{"formula": "NbW", "sg": "Amm2, #38", "case": "uniaxial ε_[001] = +1.6%, ε⊥ = 0", "xc": "PBEsol", "DOS near EF (about ±0.2 eV) [states/eV per atom]": 0.630, "strain energy [meV/atom]": 3.921, "uniaxial tensile stress (negative in compression) [GPa]": 5.158}
{"formula": "Ni₄Ag₅Cu", "sg": "P4/mmm, #123", "xc": "HSE06", "DOS near EF (about ±0.2 eV) [states/eV per atom]": 0.265, "spin polarization near the Fermi level [%]": -10.73, "largest on-site spin moment [Bohr magnetons]": 0.987}
{"formula": "RhCo₃Ni₂Ga₆", "sg": "I4/mmm, #139", "xc": "PBEsol", "K0 [GPa]": 188}
{"formula": "VCr", "sg": "Imma, #74", "xc": "r2SCAN+SOC", "DOS near EF (about ±0.2 eV) [states/eV per atom]": 0.767}
{"formula": "MnFe", "sg": "C2/m, #12", "xc": "r²SCAN", "DOS near EF (about ±0.2 eV) [states/eV per atom]": 1.110, "average electron speed at the Fermi level [10⁵ m/s]": 3.225}
{"formula": "MgZn2HgSe4", "sg": "Aem2", "xc": "HSE03", "remark": "doubtful: it includes the strain energy of another functional's geometry", "energy per atom referenced to the I4̄ atomic arrangement [meV/atom]": 0.600}
{"formula": "W₂ZnC", "sg": "R3̄m, #166", "xc": "PBEsol", "E_form [eV atom⁻¹]": 0.2}
{"formula": "CuZnGaSe₃", "sg": "Cm, #8", "case": "Cm ordered phase, 57% dissimilar pairs", "xc": "r²SCAN", "E_form [eV atom⁻¹]": -0.6}
{"formula": "ZrW₂AlC₂", "sg": "P6₃/mmc, #194", "xc": "TM", "E_form [eV atom⁻¹]": -0.4}
{"formula": "TiPtNiCd", "sg": "I4̄m2, #119", "xc": "SevenNet-0 (machine-learned potential)", "remark": "doubtful: it relaxed to a cell whose proportions differ from the given one's by over 8%", "E_form [eV atom⁻¹]": -0.5}
{"formula": "HfTiPt₉In", "sg": "I4/mmm, #139", "case": "external pressure of 8 GPa", "xc": "PBEsol", "mean atomic volume [Å3/atom]": 15}
{"formula": "C₂H₇N₃O₂", "sg": "P1̄, #2", "xc": "HSEsol", "calculated band gap Eg [eV]": 5.1}
{"formula": "Hf3Si3N8", "sg": "C2", "case": "-0.5% biaxial strain in the (001) plane", "xc": "r²SCAN", "lattice parameter along the a axis [angstrom]": 9.221, "lattice parameter b [angstrom]": 7.300, "length of lattice vector c [angstrom]": 6.589, "ρ_calc [g/cm³]": 7.539, "mean nearest-neighbour distance [angstrom]": 1.790, "shortest Si nearest-neighbour distance [angstrom]": 1.693}
{"formula": "ordered AgSn₀.₅Ge₀.₅SiP₃", "sg": "P1, #1", "case": "P1 ordered phase, 57% dissimilar pairs", "xc": "r²SCAN", "energy relative to the P1 ordering with 71% unlike pairs [meV/atom]": 1.127}
{"formula": "Ba2MgSe2F2", "sg": "P-4m2", "case": "on the lattice of Ba2CdSe2F2", "xc": "SevenNet-0+D3(BJ) (machine-learned potential)", "C44 [GPa]": 26.53, "Hill-averaged Poisson ratio": 0.288, "longitudinal sound velocity vl (polycrystalline) [km s⁻¹]": 3.975, "isotropic aggregate VS [km s⁻¹]": 2.169, "Debye characteristic temperature from elastic data [K]": 246.1}
{"formula": "VRuGa", "sg": "P6₃/mmc, #194", "xc": "PBEsol", "E_form [eV atom⁻¹]": -0.3}
{"formula": "Rh₆Cu₃AlIn₂", "sg": "C2/m, #12", "xc": "r²SCAN", "remark": "without LO-TO splitting", "highest-frequency Γ mode without LO–TO splitting [cm-1]": 344}
{"formula": "SrAg2GeS2Se2", "sg": "P1", "case": "-2% biaxial strain in the (010) plane", "xc": "B3LYP", "calculated band gap Eg [eV]": 1.6}
{"formula": "KBaMo6Se6", "sg": "P-6", "xc": "PET-OMAD-S (machine-learned potential)", "K0 [GPa]": 44}
{"formula": "Sr₂HfSbO₆", "sg": "P2₁/c, #14", "xc": "MS1", "optical reflectance for 589 nm light [%]": 9.536, "refractive index at a wavelength of 589 nm": 1.893, "extinction coefficient k at 589 nm": 0.024, "refractive index at a wavelength of 193 nm": 2.809, "extinction coefficient k at 193 nm": 0.878}
{"formula": "Nb₄P₅", "sg": "I4/m, #87", "case": "-1% biaxial strain parallel to (001)", "xc": "r²SCAN", "DOS near EF (about ±0.2 eV) [states/eV per atom]": 0.531}
{"formula": "C16H4Br4N4", "sg": "P-1", "case": "+3.6% biaxial strain in the (100) plane", "xc": "rVV10", "strain energy [meV/atom]": 3.321, "avg. in-plane stress (+ = tension) [GPa]": 0.876}
{"formula": "C11H8BrN3O", "sg": "P-1", "case": "at 3 GPa", "xc": "r2SCAN+rVV10", "remark": "doubtful", "conduction-band effective mass [m₀]": 2.43}
{"formula": "Cu2CrCl6", "sg": "R3", "xc": "optPBE-vdW", "E_form [eV atom⁻¹]": -0.9}